Compound; Space group; System; Theory; Remark; Formation enthalpy [eV]
Cd₂GeSe₄; No. 82; neutral Cd on the Ge site, 35-atom cell, from the pure elements; DFT (PBEsol); doubtful; 1.66